Calculated properties

Compound & Symmetry & Case & Method & Remark & Result \\
\hline
the aqueous equilibrium [Ti(OH)4(H2O)2] + H3P2O7⁻ + H⁺ ⇌ [TiO(H2P2O7)(H2O)3] + 2 H2O & - & ligand, in any protonation state: pyrophosphate & ωB97M-V/SMD//B3LYP-D4 with 12 explicit outer waters & not checked against measurements, and ωB97M-V/SMD's mean absolute error on binding constants is 1.8 log units; a species often fell apart among outer waters & logarithmic equilibrium constant log K at 25 °C 13.3; standard Gibbs free energy of reaction at 25 °C -75.9 kJ/mol \\
cleavage of the Si–O bond in Si(OSiH$_{3}$)$_{2}$(CH$_{3}$)-OSiH$_{3}$, a molecular model of low-k organosilicate glass, by the HF$_{2}$⁻ ion in water & - & associative attack at 1 molar etchant, with 3 more water molecules included explicitly & ωB97M-V/C-PCM//B3LYP-D4 & this method missed its lab check & complexation free energy at 25 °C (reactant complex minus separated reactants) 35.8 kJ/mol; Gibbs free energy of the first transition state (Si-F bond formation) relative to the separated reactants at 25 °C 65.9 kJ/mol; free energy of the adduct intermediate relative to the isolated reactants at 25 °C 57.3 kJ/mol; Gibbs free energy of TS2 (Si–O bond cleavage with H transfer) relative to the separated reactants at 25 °C 64.7 kJ/mol; relative free energy of the product complex (PC) at 25 °C, with the sum of the isolated reactants set to zero 45.1 kJ/mol \\
low-density non-crystalline InGaZnO$_{4}$ (mass density 5.24 g/cm³) & - & O atom (bonded to 1 In and 2 Ga; 3.26 Å from the defect) at interstitial H (charge -1; as a hydroxyl; nearest metals Ga at 2.4 Å, Zn at 2.5 Å, Zn at 2.5 Å, In at 2.6 Å and In at 3.1 Å) & HSE06 on r2SCAN geometries & such values missed their lab check; a learned potential made the glass; metals trap two of the electrons, and in HSE06 such forms are almost never as stable as charge +1; includes a lasting rearrangement of the glass & C_Q (e²qQ/h) of ¹⁷O 5.68 MHz \\
bare Mo(110) & - & ordered monolayer of the thiol C8H18S (R-SH → RS* + ½ H2, R = octyl) & rev-vdW-DF2 & this kind of calculation missed its lab check & surface coverage that minimizes the energy per molecule (out of 3.58, 4.09 and 4.77) 3.58 molecules/nm² \\
dissociative (e,2e) reaction of gas-phase GeHI$_{2}$ leading to neutral GeI$_{2}$ and the H⁺ ion & - & - & ωB97M-V//ωB97X-D3(BJ) & not checked against measurements & 0 K thermochemical limit for the reaction 14.93 eV \\
reaction AlI* → Al* + I* on Al/Ni-terminated NiAl(110) precovered with 3.2 I per nm² & - & 0.94 nm² surface supercell & rev-vdW-DF2 & this method puts whole depositions too far uphill & ΔE$_{r}$ (each adsorbed species calculated separately) 0.56 eV \\
Si–O bond cleavage in Si(OH)$_{2}$F-OSiH$_{3}$ (a cluster model of SiO$_{2}$) by HCl in aqueous solution & - & 3 extra explicit H2O, [preassociated etchant] = 1 M, direct route, no adduct & PBE0-D3(BJ)/SMD//B3LYP-D4 & this method missed its lab check; the change with temperature is unreliable & log10 of the Eyring rate constant per bond (s⁻¹) at 80 °C and 1 M preassociated etchant -1.9 \\
the reaction AlH(CH3)2* → AlH(CH3)* + CH3* on Al-terminated Al3Ti(110) & - & - & rev-vdW-DF2 & this method missed its lab check; no saddle was found on the path; the top lies below the separated reactants or products & energy barrier of the proposed pathway from the adsorbed reactant 0.00 eV; E$_{max}$ of the proposed path vs. gas-phase reactant -1.48 eV \\
hydroxylated α-Al$_{2}$O$_{3}$(0001) surface with 15.3 bridging OH groups per nm² & - & band of the Mo-O stretch of O bonded to Al and Mo (mixed with the bend of OH bonded to two Al; one mode per cell) at the reacting site after the step O-H* + MoCl5 → O-MoCl4* + HCl, 1.4 nm² supercell & rev-vdW-DF2 & such values missed their lab check in r2SCAN+rVV10; the product may have lower forms & harmonic vibrational frequency 897 1/cm \\
POF$_{3}$* → PF$_{3}$* + O* on Rh(111) & - & - & harmonic transition-state theory on RPBE//rev-vdW-DF2 & - & lg(k$_{rev}$/s⁻¹) at 300 °C, site-normalised, unit coverages 4.3; log10 of the fraction of gas-phase collisions with the surface that lead to reaction at 300 °C -9.0 \\
R3m InGaZnO$_{4}$ with 25% of the In atoms replaced by Sn (3.1×10²¹ cm⁻³) & - & crystalline, Ga and Zn in distinct layers, ordered neutral dopants, lattice constants fixed at pristine r2SCAN values, SOC neglected & LAK on r2SCAN geometries & the same calculation in HSE06 missed its lab check & theoretical change in E$_{g}$ on adding as many electrons to the undoped host in jellium 0.034 eV; optical gap widening in a charged cell of the undoped host with as many extra electrons and a uniform positive background 2.003 eV; optical mass m$_{opt}$ with the donors replaced by host atoms and jellium at the same free-electron count 0.644 mₑ; unscreened plasma frequency of the undoped host with the same number of electrons in a jellium background 2.56 eV \\
coincidence interface of Ru(0001) with N-terminated wurtzite AlN(000-1) & - & coincidence-site match of 4:3 surface cells, θ = 30°, AlN strain 0.5%, 0.5% & RPBE & the same calculation in r2SCAN missed its lab check; an idealized interface & adhesion work 2.86 J/m2 \\
polar orthorhombic (Pca21) Hf0.5Zr0.5O2 with Ba on 6.25% of the cation sites and compensating vacancies on 3.12% of the O sites & - & (001) film at +2% biaxial strain, one quasi-random Hf15Zr15Ba2O62 cell, single domain, axis 1 the long one and 3 along the polarization as counted from fluorite & DFT-LDA & not checked against measurements & d$_{33}$,f along the film normal -7.40 pm/V \\
reaction 2 Ni(CO)4(g) + SiH4(g) → Ni2Si(s) + 8 CO(g) + 2 H2(g) & - & - & ωB97M(2) with measured sublimation enthalpies and rev-vdW-DF2's formation energy of the solid & the same calculation in ωB97M-V missed its lab check & ΔH$_{rxn}$(298 K) 6.21 eV \\
gaseous BH3(AsH3) & - & name: (arsine)trihydridoboron & binary-encounter-Bethe (BEB) theory on Hartree-Fock orbitals with an ωB97M-V threshold & not checked against measurements & rate coefficient for ionization by electron impact (Maxwell–Boltzmann distribution, k_BT_e = 2 eV) 1.7e-16 m³/s; rate coefficient for ionization by electron impact (Maxwell–Boltzmann distribution, k_BT_e = 3 eV) 1.6e-15 m³/s; rate coefficient for ionization by electron impact (Maxwell–Boltzmann distribution, k_BT_e = 5 eV) 1.1e-14 m³/s; rate coefficient for ionization by electron impact (Maxwell–Boltzmann distribution, k_BT_e = 10 eV) 6e-14 m³/s \\
CuAl & No. 12 & off-center substitutional F at the Al site, Al sublattice 2d, lattice parameter β = 125° & RPBE & not checked against measurements & relative formation energy of F (most stable site = 0) under extreme Cu-rich conditions, at which a native defect forms at no energy cost 0.73 eV; relative formation energy of F (most stable site = 0) under extreme Al-rich conditions, at which a native defect forms at no energy cost 1.53 eV; relative formation energy of F (most stable site = 0) at chemical potentials midway between the two limits 1.13 eV \\
orthorhombic PdGe & - & cell setting with b < a < c & r2SCAN + Boltzmann transport with electron-phonon scattering & this method missed its lab check on Hall coefficients for a constant mean free path & 295 K ordinary Hall coeff. (low field, B along a, − for electrons, + for holes) -0.830 ×10⁻¹⁰ m³/C; ordinary Hall effect (OHE) coefficient in a weak b-axis magnetic field at 295 K (negative for electrons) -2.70 ×10⁻¹⁰ m³/C; 295 K low-field ordinary Hall coefficient (B along c, electrons negative, holes positive) -0.141 ×10⁻¹⁰ m³/C; orientationally averaged weak-field ordinary Hall coefficient at 295 K -1.22 ×10⁻¹⁰ m³/C; Hall mobility μ$_{H}$ limited by electron-phonon scattering (T = 295 K, from orientationally averaged quantities) 8.4 cm²/(V s) \\
Ge–Si bond cleavage in Ge(SiH$_{3}$)(OH)$_{2}$-SiH$_{3}$ (a cluster model of SiGe) by H$_{3}$PO$_{4}$ in aqueous solution & - & microsolvated by 3 additional H2O, c(etchant) = 1 mol/L, direct path without an adduct & LC-ωPBE-D3(BJ)/SMD//B3LYP-D4 & this method missed its lab check; ωB97M-V's barriers for Ge and SiGe are far above those from measured etch rates & largest free energy barrier at 25 °C measured from the reactants or any preceding minimum 169.0 kJ/mol; log10 of the pseudo-first-order Eyring rate constant per bond in s⁻¹ at 25 °C and 1 mol/L etchant -16.8 \\
amorphous In-Ga-Zn oxide (In:Ga:Zn = 2:1:1) & - & In atom (bonded to 5 O; 3.76 Å from the defect) at an O vacancy holding two H (charge 0; as two H on metals; the missing O was bonded to 1 In, 1 Ga and 2 Zn; nearest metals In at 1.9 Å, Ga at 2.0 Å, Zn at 2.1 Å, Zn at 2.2 Å and Zn at 3.6 Å) & HSE06 on r2SCAN geometries & such values missed their lab check, which had only other elements; a learned potential made the glass & QCC C_Q for In-115 239 MHz \\
a-SiO$_{2}$ on a-InGaZnO$_{4}$ (model 2) & - & O atom (bonded to 2 Si at 1.60 to 1.61 Å with an angle of 148°; 5.7 Å into the amorphous SiO2 from the interface) in a stack & PBEsol ΔSCF on HSE06 geometries & atoms' shifts narrowly missed their lab check; one small model of the interface; includes this model's interface dipole & O 1s core-level shift with respect to the mean binding energy in the a-InGaZnO$_{4}$ interior 1.74 eV; initial-state contribution to the O 1s core-level shift relative to the mean line inside the amorphous InGaZnO$_{4}$ -0.15 eV; O 1s binding-energy shift due to final-state effects (reference: average line inside the amorphous InGaZnO$_{4}$ film) 1.89 eV \\
aqueous cleavage of the Si-O bond of Si(OH)-O at a corner of the prism Si6O9, on the edge between its two triangles, whose other corners bear H (a cluster model of SiO2) by H3PO4 & - & associative attack at 1 molar etchant, with 3 more water molecules included explicitly & ωB97M-V/C-PCM//B3LYP-D4 & this method missed its lab check; the change with temperature is unreliable & log10 of the pseudo-first-order Eyring rate constant per bond in s⁻¹ at 80 °C and 1 mol/L etchant -1.7; log10 of the pseudo-first-order Eyring rate constant per bond in s⁻¹ at 160 °C and 1 mol/L etchant -1.0 \\
reaction Ni(tmeda)Cl2* → Ni(tmeda)Cl* + Cl* on Ni/Si-terminated NiSi(111) & - & tmeda: tetramethylethylenediamine & rev-vdW-DF2 & this method missed its lab check; it probably has a faster way to split; further bonds break past the saddle & reaction barrier measured from the adsorbed reactant 0.11 eV; transition-state energy relative to the gas-phase reactant -2.10 eV \\
monoclinic Ga$_{2}$O$_{3}$ & - & N substitutional on O ($\mathrm{N_{O}}$), N relaxed away from the threefold O site next to two tetrahedrally coordinated Ga atoms, charge state +1 & r2SCAN meta-GGA & - & minimum principal value of the onsite force-constant tensor Φ$_{ii}$ of the nitrogen atom 17.3 eV/Å²; N self-force constant in the principal direction of intermediate stiffness 21.4 eV/Å²; on-site force constant of N along the stiffest direction 21.5 eV/Å² \\
single Ag adatom on bare wurtzite ZnO(10-10) & - & no reaction with the surface & DFT (PBEsol) & the same calculation in r2SCAN+rVV10 missed its lab check & binding energy relative to the free atom (positive = bound) 1.19 eV \\
gaseous AsH(SiH3) & - & name: hydrido(silyl)arsenic & CCSD(T)//ωB97X-D3(BJ) & not checked against measurements & IE_v 9.02 eV; AIE (cation rearranges) 8.09 eV; electron affinity (vertical) 1.63 eV; adiabatic electron affinity 1.77 eV; first VDE of the corresponding monoanion 1.89 eV \\
gas-phase dissociation TiCl3(acac) → TiCl3 + acac & - & acac: acetylacetonato & r2SCAN-D4//ωB97X-D3(BJ) & not checked against measurements & energy required to break the bond at T = 0 K 4.07 eV \\
CF$_{3}$CO* → CCF$_{3}$* + O* on Ir(111) & - & - & r2SCAN+rVV10//rev-vdW-DF2 & the same calculation in rev-vdW-DF2 missed its lab check & reaction barrier measured from the adsorbed reactant 1.47 eV \\
perovskite LaAlO3 & - & (001) film at +1% biaxial strain, space group Imma & r2SCAN+rVV10 & not checked against measurements & Al-site ECoN 6; largest aluminum shift from the ideal position 0.00 Å; largest oxygen shift from the ideal position 0.20 Å \\
initially clean AlN(10$\bar{1}$0) after adsorption of 19.4 F atoms per nm² & - & reaction HF(g) → F(surface) + 1/2 H2(g), surface unit cell of 0.93 nm² & rev-vdW-DF2//r2SCAN+rVV10 & not checked against measurements; a rebuilt layer, which a real surface needn't reach & mean differential reaction energy over the range from zero to this coverage -1.00 eV \\
reaction Co(iPr-amd)2* → Co(CH3CH(CH3)NC(CH3)NC(CH3)CH3)(iPr-amd)* + H* on Co/Si-terminated CoSi(100) & - & iPr-amd: N,N'-diisopropylacetamidinate & harmonic transition-state theory on rev-vdW-DF2 & this method missed its lab check on barriers; close to its periodic image, so may depend on the cell's size & log10(k$_{1}$/s⁻¹), forward step, T = 200 °C 6.0; log10(k$_{1}$/s⁻¹), forward step, T = 300 °C 7.2; log10(k$_{1}$/s⁻¹), forward step, T = 400 °C 8.1 \\
gas-phase elimination of atomic bromine from RuBr(CO)$_{4}$⁺ yielding Ru(CO)$_{4}$⁺ & - & - & ωB97M-V//ωB97X-D3(BJ) & not checked against measurements; far from the other functionals & E$_{diss}$ at 0 K 2.06 eV \\
reaction Ru(MeCp)2(g) + 12 NH3(g) → Ru(s) + 12 HCN(g) + 19 H2(g) & - & - & optB88-vdW//rev-vdW-DF2 & this method missed its lab check, putting depositions too far uphill & ΔE$_{elec}$ of reaction 24.28 eV; free energy of reaction, ΔG$_{r}$, at 200 °C and a partial pressure of 1 bar for each gas 8.28 eV; free energy of reaction, ΔG$_{r}$, at 300 °C and a partial pressure of 1 bar for each gas 5.86 eV; free energy of reaction, ΔG$_{r}$, at 400 °C and a partial pressure of 1 bar for each gas 3.39 eV \\